DFT results

Within r²SCAN+U, La$_2$Mn$_3$O$_6$ (space group No. 2) is found to have a max. atomic moment of 4.20 μB, a μ$_{0M}$ of 0.00 T and a FM stabilisation energy against the most favourable competing order of -43 meV per magnetic atom.
UCoGa (space group No. 189) was studied in PBE, where its formation energy per atom equals -0.32 eV per atom.